Simulation summary

- intermetallic CoIr2Ga3 (No. 123): DFT-r2SCAN computed band gap 0.00 eV